Calculated properties

## V8Sn(101) surface (No. 139), t_film = 5.8 Å
PBEsol results
calculated bandgap energy: 0.00 eV

## LiFeCl4 (I-4)
PBEsol results
CBM effective mass: 5.03 m0